First-principles data

| Compound | Space group | Theory | Reflectivity at 450 nm [%] | Reflectivity at 550 nm [%] | Reflectivity at 633 nm [%] | Reflectivity at 650 nm [%] |
|---|---|---|---|---|---|---|
| Ag2Au6Zn | P42/mnm | r²SCAN | 39 | 83 | 90 | 91 |
| Zr4FeCo3 | I4/mmm | r²SCAN | 50 | 49 | 50 | 49 |
| AgGaAl | P3m1 | r²SCAN | 79 | 76 | 78 | 78 |
| DyNiSn | P-62m | r²SCAN | 45 | 47 | 57 | 57 |
| Ba4Pd2Ag5 | P2/m | r²SCAN | 43 | 45 | 46 | 47 |
| Pt5Sn | C2/m | r²SCAN | 57 | 64 | 66 | 66 |
| HfFe4B | P6/mmm | r²SCAN | 52 | 58 | 58 | 58 |
| ZnAlB | P3m1 | r²SCAN | 77 | 74 | 74 | 73 |
| V6PtGa | Pm-3 | r²SCAN | 61 | 65 | 66 | 66 |
| ScPd5Ag2 | I4/mmm | r²SCAN | 60 | 57 | 57 | 57 |
| Ca2Ni3Ge5 | Ibam | r²SCAN | 44 | 48 | 53 | 54 |
| BaAg2Cl6 | Immm | r²SCAN+rVV10 | 14 | 22 | 19 | 20 |
| Ti4NbPt5 | P4/mmm | r²SCAN | 50 | 57 | 61 | 62 |
| Sc4FeAg3 | P4/mmm | r²SCAN | 40 | 39 | 48 | 49 |
| AuIn6Ge2 | P-62m | r²SCAN | 81 | 80 | 79 | 79 |
| NbV4In | F-43m | r²SCAN | 55 | 59 | 59 | 59 |
| Mn6NiRh | P4/mmm | r²SCAN | 56 | 61 | 60 | 59 |
| HfNiRhIr | Pmmm | r²SCAN | 59 | 50 | 48 | 47 |
| HfZr | P-6m2 | r²SCAN | 58 | 63 | 59 | 58 |
| LaRh | Pnma | r²SCAN | 57 | 57 | 60 | 61 |
| NaPt3O4 | Pm-3n | r²SCAN | 25 | 39 | 28 | 27 |
| Mo4Rh2Ir3 | C2/m | r²SCAN | 65 | 66 | 67 | 67 |
| La2RuPt3Al4 | P-4m2 | r²SCAN | 52 | 55 | 57 | 57 |
| Ca2IrCu3Sn4 | P-4m2 | r²SCAN | 45 | 52 | 64 | 66 |